Computed values

According to r2SCAN, platinum diffusing by the vacancy mechanism in NbB2 (P6/mmm) (substitutional on the Nb site, paired with V_Nb) (remark: this method missed its lab check; the ideal crystal is unstable in this method) has a diffusion activation energy at constant vacancy concentration of 4.44 eV.